Computed values

formula; space group; case; functional; result
Ag2ZnSiSTe3; Cm; -; B3LYP; calculated smallest direct gap 1.212 eV
MgZn5O6; P-3m1; at 6 GPa; DFT-r2SCAN; "unit-cell edge length a 2.982 Å; c 14.59 Å; volumetric mass density 6.610 g/cc; mean NN distance 2.104 Å; shortest Zn–X distance (X in the first shell) 2.111 Å; d_max from Zn to its first coordination shell 2.120 Å"